DFT results

Within DFT-PBEsol, GeSiO4 in C2 (at 12 GPa) is found to have a density ρ of 3.880 g/cm^3, a nearest-neighbor distance averaged over all atoms of 1.635 angstrom, a shortest Si–X distance (X in the first shell) of 1.594 angstrom, a longest Si–neighbour distance in the first coordination sphere of 1.627 angstrom and a volume change of -24.68 %.
Ga6P5As in P3m1 (+2.25% shear strain between [0001] and [1-100]) was studied in DFT-PBEsol, where its theoretical min. direct gap equals 0.952 eV.